Relaxed structures from a DFT study of interstitial O near the interface of orthorhombic HfO2(100) on amorphous SiO2

They can include metastable forms and reference structures, such as a clean host or a free molecule. Learned potentials proposed many of the starting structures, and made any amorphous part.

A periodic cell (Hf100O349Si74), relaxed in HSE06:
523
Lattice="11.312 11.2991 0 -11.2096 11.2991 0 0 0 25.829" pbc="T T T"
O -0.114 10.238 0.029
O -1.582 19.28 0.032
O 2.87 6.011 0.123
O -4.494 12.368 0.149
O 6.741 12.401 0.127
O -0.06 21.51 0.076
O -6.331 7.645 0.214
O 4.93 7.639 0.182
O 2.916 17.32 0.157
O 0.333 6.771 0.318
O -4.031 8.849 0.256
O 7.221 8.849 0.286
O -1.94 13.213 0.292
O 9.306 13.205 0.303
O 0.378 18.08 0.335
O -8.832 10.918 0.39
O 2.432 10.92 0.359
O -6.348 15.437 0.415
O 4.909 15.457 0.417
Hf -2.184 4.124 0.949
Hf -8.833 13.121 0.949
Hf 2.446 13.144 0.942
Hf 1.089 4.964 0.953
Hf 3.52 9.282 1.005
Hf -2.142 15.418 0.95
Hf 1.134 16.27 0.953
Hf -7.729 9.295 1.081
Hf -0.032 8.585 1.178
Hf 6.788 10.715 1.234
Hf 0.006 19.87 1.242
Hf 4.597 5.869 1.262
Hf -4.463 10.678 1.263
Hf -5.347 14.072 1.344
Hf 5.918 14.105 1.347
Hf 4.658 17.184 1.289
Hf -3.076 7.388 1.394
Hf -0.795 11.914 1.432
Hf -3.033 18.677 1.417
Hf 10.441 11.89 1.457
O -2.509 10.714 1.747
O -0.394 3.735 1.849
O 8.713 10.704 1.779
O -7.002 12.883 1.774
O 4.268 12.905 1.787
O -0.348 15.005 1.848
O -4.719 6.21 1.874
O 1.83 8.45 1.866
O -4.682 17.494 1.875
O 1.887 19.747 1.902
O 5.279 10.043 2.334
O 2.002 3.368 2.437
O -5.968 10.053 2.395
O 0.997 12.385 2.44
O -3.555 14.612 2.412
O 2.059 14.693 2.427
O 7.7 14.652 2.404
O 0.916 1.075 2.451
O 4.09 7.839 2.55
O -1.388 7.914 2.547
O 3.17 5.537 2.612
O -2.416 5.606 2.574
O -7.12 7.877 2.639
O -2.374 16.878 2.572
O 3.239 16.87 2.646
O -1.373 19.202 2.578
O -0.272 10.198 2.666
O -4.759 12.302 2.721
O 6.508 12.317 2.714
O -0.281 21.487 2.728
O 0.703 6.133 2.934
O 0.764 17.437 2.933
O 7.436 8.619 3.047
O -3.792 8.661 2.975
O -8.265 10.685 3.032
O 3.029 10.675 3.034
O -5.932 15.24 3.025
O 5.334 15.323 3.023
O -1.501 1.681 3.089
O -1.443 12.921 3.11
Hf 0.254 2.841 3.605
Hf -4.237 5.124 3.637
Hf 2.371 7.279 3.584
Hf -6.637 11.806 3.594
Hf 4.646 11.807 3.599
Hf 0.315 14.126 3.603
Hf -4.207 16.36 3.631
Hf 2.461 18.602 3.611
Hf -2.021 9.664 3.706
Hf 5.519 8.506 3.818
Hf 9.157 9.637 3.81
Hf 3.419 4.051 4.001
Hf -1.009 6.291 4.015
Hf -5.636 8.568 3.957
Hf -10.027 10.826 3.982
Hf 1.268 10.828 3.965
Hf -3.302 13.094 4.011
Hf 7.978 13.172 3.997
Hf 3.465 15.365 4.001
Hf -0.944 17.548 4.008
O 5.624 6.366 4.372
O 3.54 13.272 4.443
O -0.958 4.241 4.519
O -5.462 6.518 4.479
O 1.23 8.745 4.479
O -3.193 11.054 4.528
O 8.129 11.206 4.548
O -7.736 13.258 4.457
O -0.904 15.496 4.52
O 1.303 20.05 4.512
O 0.492 1.278 5.013
O -1.727 8.089 5.045
O -6.218 10.323 5.016
O 5.201 10.281 4.986
O 0.582 12.572 5.011
O -3.946 14.833 5.05
O -1.6 19.281 5.046
O 2.736 5.8 5.09
O 7.33 14.909 5.056
O 2.794 17.111 5.107
O 1.663 3.533 5.207
O -2.821 5.834 5.199
O -7.339 8.064 5.238
O 3.879 8.068 5.17
O -0.574 10.339 5.247
O 1.729 14.833 5.209
O -2.789 17.058 5.192
O -5.052 12.587 5.313
O 6.165 12.701 5.272
O -0.57 21.614 5.292
O 6.614 8.16 5.601
O 0.182 6.521 5.713
O -4.344 8.797 5.674
O -8.821 11.045 5.721
O 2.526 11.05 5.682
O -2.079 13.302 5.746
O -6.592 15.512 5.736
O 4.695 15.578 5.71
O 0.243 17.776 5.728
O 7.578 9.187 5.769
O 9.176 13.367 5.762
Hf 4.568 6.31 6.224
Hf -2.184 4.099 6.285
Hf 0.087 8.598 6.253
Hf -4.436 10.852 6.272
Hf 6.839 11.082 6.312
Hf -8.916 13.091 6.258
Hf 2.363 13.089 6.252
Hf -2.134 15.328 6.274
Hf 4.6 17.644 6.267
Hf 0.131 19.877 6.258
Hf 1.369 5.117 6.639
Hf -3.176 7.414 6.585
Hf -7.631 9.649 6.605
Hf 3.691 9.634 6.57
Hf -0.874 11.92 6.599
Hf 10.362 11.948 6.606
Hf -3.056 18.573 6.643
Hf -5.38 14.161 6.656
Hf 5.875 14.247 6.66
Hf 1.419 16.401 6.652
O -4.863 6.212 7.105
O 1.94 8.547 7.113
O -4.809 17.36 7.099
O 1.969 19.816 7.136
O -0.355 3.988 7.17
O -2.614 10.788 7.16
O -7.101 13.015 7.178
O 4.176 13.057 7.176
O -0.305 15.233 7.159
O 8.634 10.921 7.253
O 0.824 1.146 7.579
O -1.391 7.941 7.623
O -5.872 10.204 7.639
O 5.452 10.222 7.596
O 0.903 12.419 7.568
O 3.159 5.652 7.661
O -3.59 14.704 7.711
O 7.662 14.759 7.71
O 3.201 16.946 7.682
O -1.305 19.222 7.667
O -2.511 5.689 7.82
O -6.995 7.949 7.839
O 4.3 7.949 7.797
O -0.25 10.174 7.796
O -2.429 16.937 7.828
O -0.222 21.48 7.807
O 1.995 3.386 7.906
O 6.543 12.515 7.942
O 2.045 14.672 7.917
O -4.709 12.442 7.95
O 0.783 6.261 8.324
O -3.757 8.54 8.325
O 7.516 8.462 8.333
O 3.104 10.772 8.342
O -1.509 1.789 8.427
O -8.195 10.775 8.37
O -1.455 13.028 8.415
O -5.967 15.189 8.443
O 5.288 15.269 8.423
O 0.831 17.519 8.352
Hf 2.524 7.407 8.834
Hf 0.196 2.886 8.926
Hf -4.328 5.216 8.897
Hf -2.055 9.702 8.854
Hf 9.194 9.697 8.856
Hf -6.488 11.937 8.936
Hf 4.772 11.951 8.933
Hf 0.243 14.165 8.925
Hf -4.298 16.464 8.903
Hf 2.552 18.701 8.865
Hf -10.048 10.783 9.132
Hf 1.248 10.775 9.119
Hf -1.074 6.402 9.162
Hf -1.012 17.692 9.197
Hf 3.418 4.017 9.335
Hf -5.579 8.676 9.277
Hf 5.705 8.663 9.26
Hf -3.302 13.204 9.329
Hf 7.971 13.235 9.34
Hf 3.463 15.33 9.339
O 1.228 8.728 9.635
O 1.256 20.026 9.647
O -5.58 6.588 9.68
O 5.676 6.565 9.661
O -0.973 4.344 9.819
O -0.915 15.623 9.824
O -3.003 11.211 9.95
O 8.254 11.231 9.961
O -7.689 13.249 9.98
O 3.58 13.254 9.971
O 0.638 1.224 10.084
O 0.709 12.511 10.074
O 2.73 5.82 10.226
O -1.687 8.142 10.21
O -6.116 10.435 10.233
O 5.175 10.437 10.197
O 2.778 17.117 10.247
O -1.639 19.438 10.233
O -0.572 10.342 10.326
O -0.546 21.642 10.334
O -2.871 5.961 10.376
O -3.926 14.984 10.398
O 7.334 15.013 10.388
O -2.819 17.24 10.376
O -7.389 8.172 10.514
O 3.888 8.172 10.488
O 1.608 3.535 10.6
O -5.041 12.743 10.598
O 6.218 12.761 10.59
O 1.663 14.827 10.608
O -4.284 8.923 10.946
O 6.985 8.922 10.937
O 0.012 6.547 10.995
O -6.566 15.594 11.038
O 4.691 15.596 11.04
O 0.065 17.842 11.016
O -2.151 2.211 11.141
O -9.015 10.81 11.102
O 2.281 10.812 11.086
O -2.085 13.494 11.13
Hf 4.449 6.384 11.406
Hf 0.137 8.636 11.406
Hf 4.5 17.688 11.423
Hf 0.181 19.942 11.425
Hf -2.245 4.272 11.475
Hf -9.046 12.843 11.489
Hf 2.223 12.846 11.486
Hf -2.193 15.552 11.475
Hf -4.549 10.923 11.647
Hf 6.717 10.932 11.632
Hf -1.26 11.701 11.647
Hf 9.988 11.709 11.654
Hf 1.24 5.259 11.827
Hf -3.05 7.541 11.819
Hf 1.292 16.548 11.845
Hf -2.997 18.831 11.819
O -4.892 6.343 12.14
Hf -5.316 14.333 12.082
Hf 5.947 14.346 12.083
O -4.843 17.642 12.127
O 1.828 8.204 12.266
Hf -7.921 9.477 12.289
Hf 3.348 9.464 12.28
O 1.873 19.515 12.285
O -0.438 3.986 12.49
O -0.388 15.277 12.5
O 0.28 1.48 12.583
O -2.818 11.044 12.566
O 8.434 11.05 12.575
O 0.343 12.776 12.579
O 3.019 5.787 12.803
O 3.067 17.091 12.816
O -1.381 8.16 12.854
O -0.289 10.286 12.901
O -7.745 12.28 12.929
O 3.519 12.304 12.932
O -1.334 19.454 12.869
O -0.252 21.588 12.907
O -2.494 5.793 12.962
O 5.169 10.36 13.033
O -2.447 17.081 12.958
O -6.649 7.72 13.142
O 4.61 7.721 13.126
O -6.086 10.35 13.054
O -5.129 12.556 13.1
O 6.135 12.563 13.091
O 1.898 3.266 13.233
O 1.949 14.571 13.245
O -3.755 15.086 13.196
O 7.511 15.096 13.195
Si 0.285 2.867 13.386
Si 0.339 14.158 13.392
Si -5.168 7.209 13.55
Si 6.089 7.205 13.539
O -3.979 8.246 13.525
O 7.277 8.243 13.52
O -6.676 14.693 13.556
O 4.591 14.707 13.562
O 0.815 5.833 13.748
Si 4.837 11.81 13.742
Si -6.427 11.803 13.751
O 0.864 17.129 13.763
Si -0.935 9.255 13.988
Si -0.893 20.556 13.997
Si -3.458 5.142 14.117
O 2.729 9.839 14.149
Si -3.412 16.435 14.114
O -8.531 9.842 14.166
Si 2.292 6.103 14.291
Si 2.34 17.405 14.305
Si 3.162 3.49 14.355
Si 3.219 14.795 14.362
O -4.791 5.991 14.594
O -4.749 17.283 14.582
O -0.263 2.675 14.842
O 0.333 8.698 14.801
O -0.217 13.962 14.844
O 0.378 20.009 14.812
O 2.896 4.866 15.146
O -2.062 9.591 15.098
O 9.187 9.593 15.104
O 2.562 7.417 15.163
Si 1.904 8.902 15.15
O 2.951 16.169 15.158
O 2.604 18.719 15.178
Si 1.95 20.206 15.164
O -6.457 11.967 15.377
O 4.812 11.966 15.369
O -8.37 13.628 15.44
O 2.903 13.632 15.448
O -2.577 4.973 15.455
O -2.532 16.275 15.453
O -10.826 11.591 15.958
O 0.427 11.588 15.956
Si -0.231 1.76 16.17
Si -0.193 13.053 16.177
Si -7.131 13.114 16.336
Si 4.146 13.113 16.335
O -1.776 7.343 16.416
O -1.72 18.643 16.42
O -6.196 14.446 16.5
O 5.086 14.441 16.501
Si -2.063 8.932 16.593
O -1.744 12.854 16.577
O 9.531 12.86 16.574
Si -2.016 20.231 16.597
Si -1.876 5.76 16.695
O 1.824 9.512 16.669
Si -1.829 17.06 16.694
O 1.868 20.812 16.685
O -0.48 5.011 17.029
O -0.437 16.305 17.035
Si 0.587 10.449 17.12
Si 0.631 21.754 17.128
O 0.554 2.628 17.282
O 0.587 13.921 17.293
O -3.761 14.37 17.265
O 7.52 14.37 17.275
O -3.487 9.147 17.391
O 7.77 9.14 17.394
O -0.818 9.647 17.366
O -0.777 20.955 17.371
Si -5.215 14.881 17.707
Si 6.063 14.878 17.709
O -7.555 12.684 17.846
O 3.725 12.68 17.845
Si -2.569 13.462 17.819
Si 8.714 13.463 17.823
Si -0.212 3.803 18.087
O -2.657 5.559 18.078
Si -0.181 15.098 18.097
O -5.155 16.454 18.107
O 6.119 16.451 18.11
O -2.618 16.859 18.072
O -10.365 11.288 18.483
O 0.918 11.279 18.472
O -1.563 3.09 18.665
O 8.082 12.247 18.659
O -3.21 12.255 18.661
O -1.537 14.388 18.665
Si -4.207 8.904 18.852
Si 7.061 8.901 18.859
Si -3.954 5.801 18.968
O -5.688 14.056 19.009
O 5.591 14.052 19.012
Si -3.913 17.097 18.965
O -5.82 9.049 19.143
O -3.979 7.371 19.248
O 5.45 9.059 19.151
O 0.672 4.31 19.31
O 7.28 7.367 19.257
Si 4.29 13.149 19.309
Si -6.989 13.152 19.31
O 0.687 15.599 19.334
O 1.267 6.884 19.657
O 1.298 18.168 19.664
O -3.491 9.926 19.878
O 7.79 9.921 19.879
Si 0.331 10.927 19.933
Si -2.796 11.375 19.944
Si 0.379 22.214 19.948
O -1.22 11.24 19.998
Si 8.469 11.376 19.956
O 0.581 20.634 20.039
O 0.549 9.353 20.06
O 10.045 11.252 20.058
O -6.529 11.85 20.119
O 4.753 11.847 20.119
Si 1.152 5.422 20.342
O -3.821 5.066 20.392
O -8.198 8.691 20.368
O 3.078 8.696 20.385
O -7.947 13.964 20.353
O 3.331 13.961 20.35
O -3.779 16.348 20.381
Si 1.183 16.711 20.36
Si 1.543 8.211 20.545
Si 1.579 19.502 20.538
Si -6.593 8.772 20.564
Si 4.683 8.778 20.574
O 2.616 5.096 20.904
O 2.653 16.383 20.904
O -10.206 11.718 21.126
O 1.024 11.767 21.108
O 8.001 12.182 21.247
O -6.152 15.637 21.199
O 5.109 15.663 21.177
O -6.081 7.43 21.315
O 5.206 7.434 21.311
O -3.222 12.172 21.256
Si 3.542 3.896 21.405
Si 3.602 15.199 21.397
O 0.162 5.509 21.625
O -6.227 9.906 21.664
O 5.047 9.911 21.677
Si -6.542 11.475 21.697
Si 4.723 11.48 21.698
Si -4.645 15.902 21.664
Si 6.609 15.922 21.666
O 0.212 16.808 21.656
O 1.06 7.918 22.066
O 1.105 19.223 22.066
O -3.994 14.549 22.228
O 7.249 14.563 22.232
O 3.294 11.735 22.342
O -7.955 11.734 22.374
Si -3.977 12.956 22.406
Si 7.268 12.971 22.408
Si 1.725 11.974 22.53
O -5.467 12.352 22.521
O 5.778 12.366 22.537
Si -9.53 11.944 22.557
O -4.785 5.771 22.808
Si 0.437 6.602 22.794
O -4.717 17.055 22.801
Si 0.486 17.916 22.814
Si -5.815 7.024 22.861
Si 5.472 7.014 22.853
O 3.336 3.656 22.999
O 3.415 14.962 22.995
O 1.366 2.119 23.146
O 1.432 13.445 23.134
O 4.082 6.691 23.596
O 1.21 10.898 23.638
O 4.119 17.995 23.62
O -0.914 6.753 23.656
O -5.108 8.222 23.718
O 6.194 8.199 23.715
O -10.046 10.869 23.666
O -0.867 18.072 23.674
O 1.606 6.192 23.814
O -3.13 12.704 23.765
O 8.13 12.721 23.759
O 1.649 17.52 23.844
Si 2.487 2.837 24.115
Si 2.555 14.153 24.108
Si 2.816 6.939 24.602
Si 2.863 18.259 24.64
O -7.917 13.034 24.95
O 3.355 13.045 24.943
O 2.641 8.467 25.099
O 2.704 19.782 25.145
Si -1.118 6.43 25.246
Si -5.406 8.681 25.219
Si 5.874 8.673 25.207
Si 1.124 11.083 25.221
Si -10.142 11.055 25.251
Si -3.308 13.22 25.256
Si 7.95 13.238 25.25
Si -1.074 17.744 25.263
O 1.855 3.565 25.48
O -0.629 4.788 25.499
O 1.92 14.881 25.472
O -0.582 16.097 25.513
O -6.072 10.102 25.616
O 5.192 10.096 25.561
O -3.802 14.715 25.613
O 7.465 14.734 25.609
O 0.556 1.22 25.767
O -2.662 5.89 25.804
O -1.625 7.977 25.825
O 0.628 12.545 25.754
O -2.619 17.194 25.812
